| Compound | Symmetry | System | Theory | Remark | Result |
|---|---|---|---|---|---|
| *CHNH → *CNH + *H on C54-TiSi2(111) (Si-terminated) | - | - | harmonic transition-state theory on optB88-vdW//rev-vdW-DF2 | the same calculation in rev-vdW-DF2 missed its lab check on barriers; the surface itself rearranges | log10 of the backward rate constant in s⁻¹ (300 °C, per site at unit coverages) 8.1 |
| MoSSe/MoSe2 bilayer (AbA BaB stacking, top layer ordered S-Mo-Se from the interface outward) | - | sites lettered from the bottom, anions in capitals, strained to a common lattice | rev-vdW-DF2 | not checked against measurements | electrostatic potential step (vacuum above minus below) 629.0 mV; interlayer shear mode of rigid layers 18.6 cm-1; interlayer breathing mode of rigid layers 33.2 cm-1 |
| interstitial oxygen in amorphous indium gallium zinc oxide (In:Ga:Zn = 4:1:1) | - | at a site where it rests at charge 0 as a peroxide ion, with O bonded to Zn at 2.04 Å, In at 2.20 Å, In at 2.46 Å, and O bonded to In at 2.10 Å, In at 2.35 Å | r2SCAN | a learned potential made the glass; not checked against measurements, and a related check on crystals missed; one site in one model | transition level above valence band (0/-2) 0.46 eV |
| aqueous-phase Si–N bond scission by F⁻/NH4⁺ in the SiN_x model cluster Si(NH2)3-NH2 | - | 3 further explicit waters, etchant at 1 mol/L, its parts already together, associative path | PBE0-D3(BJ)/SMD//B3LYP-D4 | this method missed its lab check | Gibbs energy of the reactant complex relative to the separated reactants (25 °C) 10.5 kJ/mol; Gibbs energy of the first transition state relative to the separated reactants (Si-F forms, 25 °C) 41.2 kJ/mol; Gibbs energy of the first intermediate relative to the separated reactants (adduct, 25 °C) -15.6 kJ/mol; Gibbs energy of the second intermediate relative to the separated reactants (adduct, 25 °C) -14.5 kJ/mol; Gibbs energy of the second transition state relative to the separated reactants (Si-N breaks, 25 °C) 3.5 kJ/mol; Gibbs energy of the product complex relative to the separated reactants (25 °C) -52.5 kJ/mol |
| aqueous SiF3-OB(OH)2 + H2O reaction (Si-O cleavage, borosilicate glass cluster model) | - | 3 further explicit waters, in pure water, associative path | ωB97M-V/SMD//B3LYP-D4 | this method missed its lab check; the change with temperature is unreliable | Gibbs energy barrier at 80 °C (largest rise from the reactants or any minimum reached first) 36.4 kJ/mol; log10 of the Eyring rate per bond in s⁻¹ (80 °C, in pure water) 7.5; Gibbs energy barrier at 160 °C (largest rise from the reactants or any minimum reached first) 47.7 kJ/mol; log10 of the Eyring rate per bond in s⁻¹ (160 °C, in pure water) 7.2 |
| wet-etch reaction in which aqueous H3O⁺ hydrolyzes the Si-N bond of SiH3-NHSiH3 (a molecular model of polysilazane or H-rich nitride) | - | 3 further explicit waters, etchant at 1 mol/L, associative path | B3LYP-D4/C-PCM | this method missed its lab check; rough, as its top isn't a saddle; ωB97M-V's Si-N barriers are far below those from measured etch rates | Gibbs energy rise at 25 °C (between the two points that set ωB97M-V's barrier) 35.5 kJ/mol |
| Si-doped polar orthorhombic ZrO2 (Pca2₁) with Si on 3.12% of cation sites | - | stress-free, one quasi-random Zr31SiO64 cell, uniform polarization reversal through the tetragonal structure | PBEsol | not checked against measurements | switching barrier 14.2 meV per formula unit; energy of the reversed state relative to the start, with the dopants left in place 0.2 meV per formula unit; spontaneous polarization (half the charge switched along c) 48.9 μC/cm² |
| ZrHfO4 | Cmmm | zirconium-site tungsten | HSE06 | spin-orbit coupling matters here, and is left out; less sure for a partly filled d or f shell; the host's gap may be too narrow | transition level above valence band (+2/+1) 3.02 eV; transition level below conduction band (+2/+1) 2.30 eV; transition level above valence band (+1/0) 3.63 eV; transition level below conduction band (+1/0) 1.69 eV; transition level above valence band (0/-1) 4.16 eV; transition level below conduction band (0/-1) 1.16 eV |
| gas-phase reaction AlMe2(OEt) → AlHMe2 + MeCHO | - | - | CCSD(T)//PBE0-D3(BJ) | not checked against measurements; the saddle lies below the separated products | activation enthalpy at 298 K (one step) 160.5 kJ/mol |
| Mg-Ta co-doped wurtzite AlN with 16.7% Mg and 8.33% Ta on the cation sites | - | (0001) film at +1% biaxial strain, one quasi-random Al36Mg8Ta4N48 cell, uniform polarization reversal through the layered hexagonal structure | r2SCAN | the same calculation in r2SCAN+rVV10 missed its lab check; real films switch at far lower fields | intrinsic coercive field from the path's steepest slope (forward) 25.8 MV/cm; intrinsic coercive field from the path's steepest slope (backward) 24.2 MV/cm |
| gas-phase reaction Ir(EtCp)(chd) → Ir(EtCp) + chd | - | chd: 1,3-cyclohexadiene | PBE0-D3(BJ) | - | shortest Ir-C distance to the leaving ligand in the reactant 2.104 Å; longest Ir-C distance to the leaving ligand in the reactant 2.123 Å; total Wiberg-Mayer bond order to the leaving ligand 1.97; Bader charge on the leaving ligand in the reactant -0.31 e; electronic dissociation energy to unrelaxed fragments 708 kJ/mol |
| wurtzite AlN with B on 2.08% of the cation sites | - | stress-free, one quasi-random Al47BN48 cell, uniform polarization reversal through the layered hexagonal structure | LDA | not checked against measurements | switching barrier 206.8 meV per formula unit; energy of the reversed state relative to the start, with the dopants left in place 0.0 meV per formula unit |
| scission of surface-bound AlH(CH3)2Cl into surface-bound AlH(CH3)Cl and CH3 on the Al/Sc termination of Al3Sc(111) | - | - | rev-vdW-DF2 | this method puts whole depositions too far uphill | reaction energy (each species adsorbed separately) 0.04 eV |
| cyclo[C(CH2CH3)CH2CH2CH2CH]* → cyclo[C(CH2CH3)CH2CH2CHCH]* + H* on the Si-terminated (111) surface of NiSi2 | - | - | RPBE//rev-vdW-DF2 | not checked against measurements | reaction energy (each species adsorbed separately) -0.18 eV |
| one Ni atom on free-standing monolayer 1T-TiS2 with two S vacancies, one in each face and as close as they can be | - | - | rev-vdW-DF2 on r²SCAN+rVV10 geometries | not checked against measurements; the empty opening is metastable | barrier to pass through the sheet from its deepest site 1.59 eV |
| β-Si3N4(0001) slab capped with 6.0 NH2/nm² and 6.0 NH/nm² | - | etch step (*N)2TiF2 + H2O(g) → (*N)TiF2(OH) + *NH (H2O breaking the Ti-N back bond; once the site has reacted with 1 HF; Ti in place of the reacting Si atom; the site also has a dative bond to *NH2), 1.50 nm² cell | RPBE//r²SCAN+rVV10 | not checked against measurements | adsorption energy before reaction (negative if bound) -0.24 eV; reaction energy (from the separated reactants to the product) 0.51 eV |
| clean Co(0001) surface | - | C atom (in C2H6N; bonded to 3 H and N; one of 2 alike) of the adsorbed product of the step SiMe3* → SiMe2* + Me* (earlier: SiMe3(NMe2) dissociates at its bond to NMe2), coverage 1.19 per nm² | r²SCAN ΔSCF on r²SCAN+rVV10 geometries | not checked against measurements; the product may have lower forms | core-level C 1s binding-energy shift (relative to C bonded to 3 H and N in gaseous SiMe3(NMe2), after adding the adsorbate-free surface's work function) -1.02 eV; initial-state part of the C 1s shift (relative to C bonded to 3 H and N in gaseous SiMe3(NMe2), after adding the adsorbate-free surface's work function) 1.51 eV; final-state (screening) part of the C 1s shift (relative to C bonded to 3 H and N in gaseous SiMe3(NMe2), after adding the adsorbate-free surface's work function) -2.53 eV |
| polar orthorhombic (Pca21) Hf0.5Zr0.5O2 with Be on 3.12% of the cation sites and compensating vacancies on 1.56% of the O sites | - | (111) film at 0% biaxial strain, one quasi-random Zr16Hf15BeO63 cell, single domain, axis 1 the long one and 3 along the polarization as counted from fluorite | PBEsol | not checked against measurements | piezoelectric constant e33 -1.33 C/m²; piezoelectric constant e31 -1.35 C/m²; piezoelectric constant e32 -1.48 C/m²; piezoelectric constant e15 -0.20 C/m²; piezoelectric constant e24 0.71 C/m² |
| wurtzite GaN | P63mc | Sc on Ga's site next to a vacancy of N, net spin 1 μB at charge 0 and 2 μB at charge -1 | DD-r²SCAN | the spin is unsure | transition level above valence band (0/-1) 3.29 eV; transition level below conduction band (0/-1) 0.40 eV |
| low-density a-InGaZnO4 (ρ = 4.75 g/cm³) | - | 96 O atoms, defect-free, quenched sample 4 | LAK on r²SCAN geometries | such values missed their lab check; a learned potential made the glass | mean size of the quadrupole coupling C_Q of ¹⁷O (over all) 3.99 MHz; mean size of the quadrupole coupling C_Q of ¹⁷O (over the 73 bonded to 3 metals) 4.45 MHz; mean size of the quadrupole coupling C_Q of ¹⁷O (over the 22 bonded to 4 metals) 2.37 MHz |
| BAs | F-43m | extrinsic-type stacking fault on the (111) plane | HSE06 on r²SCAN geometries | - | step in an electron's potential energy across the fault (going towards the cation face) -0.063 eV |
| an isolated pair of neutral As atoms | - | lowest electronic state found, spin-unrestricted | scalar-relativistic r²SCAN | - | net number of unpaired spins (0.25 Å apart) 0.00; net number of unpaired spins (0.3 Å apart) 2; net number of unpaired spins (0.35 Å apart) 2; net number of unpaired spins (0.4 Å apart) 2; net number of unpaired spins (0.45 Å apart) 2; net number of unpaired spins (0.5 Å apart) 2 |
| Hf0.5Zr0.5O2 (orthorhombic, (100) orientation) on SiO2 (amorphous) | - | O atom (bonded to 1 Si at 1.67 Å, 1 Zr at 2.03 Å and 1 Hf at 2.32 Å; 2.0 Å from the defect's centre; 0.1 Å into the amorphous SiO2 from the interface) at an O vacancy (charge 0; 0.3 Å into the orthorhombic Hf0.5Zr0.5O2 from the interface) in a stack | HSE06 ΔSCF | atoms' shifts narrowly missed their lab check; one small model of the interface; the alloy is an ordered stand-in | core-level O 1s binding-energy shift (relative to the same atom without the defect) -0.34 eV |
| free-standing (101) slab of polar orthorhombic (Pca21) HfO2 with 8 cation layers | - | polar axis c, 1×2 cell, with 1 × (F⁻ added on the positive face and O replaced by F on the negative face) per 73 Å² cell | one-shot HSE06 on r²SCAN+rVV10 orbitals and geometries | not checked against measurements; the k-mesh can miss a band edge | ionisation energy (polarization's positive face) 6.34 eV; ionisation energy (polarization's negative face) 7.82 eV; electron affinity (polarization's positive face) 2.13 eV; electron affinity (polarization's negative face) 3.61 eV; calculated band gap (counting any surface states) 4.21 eV |
| interstitial hydrogen in amorphous indium gallium zinc oxide (In:Ga:Zn = 1:3:2) | - | charge -1, with H bonded to Ga at 1.59 Å, Zn at 1.76 Å, and 2.58 Å from the nearest O | r2SCAN | a learned potential made the glass; this method's wavenumbers just missed their lab check | highest harmonic wavenumber of H 1784 cm-1; Bader charge of H -0.41 e |
| non-crystalline SiCN hydrogenated to 39 at.% H (cell formula Si36N22C28H54) | - | reaction Si-H + HF → Si-F + H2 of one molecule with one Si-H bond, at one 1.5 Å bond picked for a low product, with the attacked Si bonded to 1 H, 2 N and 1 C, and the leaving H to 1 Si | transition-state theory on r²SCAN+rVV10 | not checked against measurements; the glass is a bond-switching model; may be several orders of magnitude too high; no tunnelling or back reaction | log10 of the rate constant in s⁻¹ (once the molecule is beside the bond, 25 °C) -10.2; log10 of the rate per bond in s⁻¹ (in equilibrium with the gas at 1 bar, 25 °C) -10.5 |
| 180° ferroelectric domain wall lying in the (21-30) plane of wurtzite BN | - | an IDB* with a kink every 2½ cells, whose step moves those kinks | r2SCAN | not checked against measurements | wall energy 912.8 mJ/m²; barrier for the whole wall to move one step 629.6 mJ/m²; change in polarization across the wall 425.5 μC/cm² |
| amorphous SiO2 surface with an OH density of 4.1 nm⁻² | - | reaction O-[C2H6ClSi]* + Hf(NMe2)4 → O-Hf(NMe2)3* + [C2H6ClSi]NMe2 (Hf(NMe2)4 = tetrakis(dimethylamido)hafnium) at a full inhibitor layer of dichlorodimethylsilane (bound by SiMe2Cl2 + H* → SiC2H6Cl* + HCl; 2.8 per nm²), less one molecule per cell,, 1.45 nm² cell | HSE06-D3(BJ)//r²SCAN+rVV10 | not checked against measurements; from a constrained structure, not a true saddle; one patch of a glass that a learned potential made; the slab has a lower form; the true top may be higher | transition-state energy (relative to the separated reactants) 0.03 eV; activation barrier (from the adsorbed state) 0.93 eV |
| WCl5···Si(NH2)4 reactant complex leading to W(NHSi(NH2)3)Cl4 and HCl in the gas phase | - | doublet; second reactant: a molecular model of an amino group; surface modeled: silicon nitride | ωB97X-D3(BJ) | - | W-Cl distance (bond that the reaction breaks) 2.28 Å; W-Cl Mayer bond order (bond that the reaction breaks) 1.14; H-N distance (bond that the reaction breaks) 1.02 Å; H-N Mayer bond order (bond that the reaction breaks) 0.91; W-N distance (bond that the reaction forms) 2.25 Å; W-N Mayer bond order (bond that the reaction forms) 0.52 |
| gaseous ZrMeCl | - | name: chloro(methyl)zirconium | ωB97M-V//ωB97X-D3(BJ) | not checked against measurements | anion vertical detachment energy 1.16 eV |
| gas-phase dissociative ionization e⁻ + SiF3(OEt) → SiF3⁺ + OEt + 2 e⁻ | - | - | PBE0-D3(BJ)//ωB97X-D3(BJ) | not checked against measurements; a structure keeps a stray imaginary mode | thermochemical threshold energy at 0 K 14.32 eV |
| a-In-Ga-O (cation ratio In:Ga = 1:1) | - | O atom (bonded to 1 In and 2 Ga; 2.87 Å from the defect) at an O vacancy holding two H (charge 0; as two H on metals; the missing O was bonded to 2 In and 1 Ga; nearest metals Ga at 1.9 Å, In at 2.1 Å, In at 2.2 Å, Ga at 3.6 Å and In at 3.7 Å) | LAK on r²SCAN geometries | such values missed their lab check; a learned potential made the glass | quadrupole coupling C_Q of ¹⁷O 5.17 MHz |